Computed values

When yttrium orthoniobate (space group P2<sub>1</sub>/c, No. 14) (+2.4% strain applied along the [001] axis) is calculated with DFT-PBE, the E<sub>strain</sub> is 3.464 meV per atom and the tension-positive uniaxial stress is 3.602 GPa.
We ran Tersoff (force field) on ordered Ge<sub>0.2</sub>Si<sub>0.8</sub> (space group R3m, No. 160) (+2% strain applied along the [0001] axis) and found that its E<sub>strain</sub> is 4.172 meV per atom and its tension-positive uniaxial stress is 3.254 GPa.
When the cadmium zinc telluride CdZn<sub>2</sub>Te<sub>3</sub> (space group P3m1, No. 156) (-2% strain applied along the [1-100] axis) is calculated with PET-MAD-S 1.6 (machine-learned potential), the E<sub>strain</sub> is 1.936 meV per atom and the tension-positive uniaxial stress is -1.025 GPa.
When the thallium telluride Tl<sub>2</sub>Te<sub>5</sub> (space group I4/m, No. 87) (ε<sub>biax</sub> = -1.6% in the (110) plane) is calculated with DFT-PBEsol, the E<sub>strain</sub> is 2.986 meV per atom and the ⟨σ<sub>∥</sub>⟩ (tension positive) is -0.856 GPa.
We ran MACE-MPA-0 (machine-learned potential) on the cadmium mercury fluoride Cd<sub>2</sub>HgF<sub>6</sub> (space group P-3m1, No. 164) (ε<sub>biax</sub> = -3% in the (0001) plane) and found that its E<sub>strain</sub> is 4.704 meV per atom and its ⟨σ<sub>∥</sub>⟩ (tension positive) is -1.640 GPa.
When indium monophosphide ((001) biaxial strain, ε<sub>∥</sub> = +2.4%, ε<sub>⊥</sub> = 0) is calculated with Vashishta (force field), the E<sub>strain</sub> is 13.44 meV per atom and the ⟨σ<sub>∥</sub>⟩ (tension positive) is 3.289 GPa.
We ran PET-OMat-S (machine-learned potential) on intermetallic LaInGa (space group P-6m2, No. 187) (ε<sub>biax</sub> = +0.75% in the (10-10) plane) and found that its E<sub>strain</sub> is 0.936 meV per atom and its ⟨σ<sub>∥</sub>⟩ (tension positive) is 0.737 GPa.
We ran PET-OMat-S (machine-learned potential) on NiGa2O4 (space group R3m) (+0.75% uniaxial strain along [0001]) and found that its E<sub>strain</sub> is 0.428 meV per atom and its tension-positive uniaxial stress is 1.712 GPa.
When BNbO4 (space group I41/amd) (+4.5% shear strain between [110] and [001]) is calculated with PET-MAD-S 1.6 (machine-learned potential), the E<sub>strain</sub> is 8.514 meV per atom and the shearing stress is 6.846 GPa.
We ran MACE-MPA-0 (machine-learned potential) on intermetallic NiAgCu<sub>2</sub> (space group R3m, No. 160) (+2% strain applied along the [0001] axis) and found that its E<sub>strain</sub> is 2.684 meV per atom and its tension-positive uniaxial stress is 3.180 GPa.
When the potassium platinum carbide K<sub>2</sub>PtC<sub>2</sub> (space group P-3m1, No. 164) (+3% strain along [11-20], no Poisson relaxation) is calculated with DFT-r2SCAN, the E<sub>strain</sub> is 2.685 meV per atom and the tension-positive uniaxial stress is 1.181 GPa.
We ran PET-MAD-S 1.6 (machine-learned potential) on W2MoSi6 (space group C222) (-0.5% biaxial strain in the (010) plane) and found that its E<sub>strain</sub> is 1.040 meV per atom and its ⟨σ<sub>∥</sub>⟩ (tension positive) is -2.447 GPa.
When sphalerite (zinc monosulfide) (shear strain of +3.6% between the [001] and [110] directions) is calculated with PBE+D4, the E<sub>strain</sub> is 4.171 meV per atom and the shearing stress is 1.766 GPa.
When rock-salt SrTe (space group Fm-3m) (+2% uniaxial strain along [111], other dimensions held) is calculated with CHGNet 0.3.0 (machine-learned potential), the E<sub>strain</sub> is 0.944 meV per atom and the tension-positive uniaxial stress is 0.439 GPa.
We ran DFT-PBEsol on orthorhombic indium(II) sulfide (ε<sub>biax</sub> = -0.75% in the (001) plane) and found that its E<sub>strain</sub> is 0.778 meV per atom and its ⟨σ<sub>∥</sub>⟩ (tension positive) is -0.735 GPa.
We ran PET-MAD-S 1.6 (machine-learned potential) on Cu3AsS4 (space group Pmn21) (+1.5% biaxial strain in the (001) plane, other dimensions held) and found that its E<sub>strain</sub> is 4.599 meV per atom and its ⟨σ<sub>∥</sub>⟩ (tension positive) is 2.617 GPa.
When hafnium(IV) silicate (space group P-6m2, No. 187) (ε<sub>biax</sub> = -1.5% in the (0001) plane) is calculated with PET-OMAD-S (machine-learned potential), the E<sub>strain</sub> is 4.250 meV per atom and the ⟨σ<sub>∥</sub>⟩ (tension positive) is -1.958 GPa.
When AlB<sub>2</sub>N<sub>3</sub> (space group Imm2, No. 44) (shear strain of +0.75% between the [010] and [001] directions) is calculated with DFT-PBE, the E<sub>strain</sub> is 0.367 meV per atom and the shearing stress is 2.129 GPa.
We ran CHGNet 0.3.0 (machine-learned potential) on intermetallic Fe<sub>2</sub>PtNi (space group Pmm2, No. 25) ((010) biaxial strain, ε<sub>∥</sub> = -1.5%, ε<sub>⊥</sub> = 0) and found that its E<sub>strain</sub> is 3.178 meV per atom and its ⟨σ<sub>∥</sub>⟩ (tension positive) is -3.180 GPa.
We ran rigid-ion Morse (force field) on GeSi<sub>2</sub>O<sub>6</sub> (space group C2, No. 5) (-1.2% strain applied along the [001] axis) and found that its E<sub>strain</sub> is 0.460 meV per atom and its tension-positive uniaxial stress is -0.902 GPa.
When intermetallic Li<sub>2</sub>MgPb (space group P6<sub>3</sub>/mmc, No. 194) (ε<sub>biax</sub> = -2.4% in the (10-10) plane) is calculated with DFT-PBEsol, the E<sub>strain</sub> is 5.630 meV per atom and the ⟨σ<sub>∥</sub>⟩ (tension positive) is -1.671 GPa.
When CdHg3Se4 (space group P-43m) (-1.5% biaxial strain in the (001) plane, other dimensions held) is calculated with DFT-PBEsol, the E<sub>strain</sub> is 4.737 meV per atom and the ⟨σ<sub>∥</sub>⟩ (tension positive) is -1.736 GPa.
When Zn<sub>3</sub>P<sub>2</sub>O<sub>8</sub> (space group C2/c, No. 15) (+2.4% strain applied along the [001] axis) is calculated with DFT-PBE, the E<sub>strain</sub> is 0.857 meV per atom and the tension-positive uniaxial stress is 1.064 GPa.
When an atomically thin sheet of ordered Mo<sub>0.75</sub>W<sub>0.25</sub>S<sub>2</sub> (ε<sub>biax</sub> = +1.6% in plane) is calculated with PET-MAD-S 1.6 (machine-learned potential), the E<sub>strain</sub> is 8.439 meV per atom and the average in-plane stress σ<sub>2D</sub> (+ tensile, − compressive) is 2.723 N/m.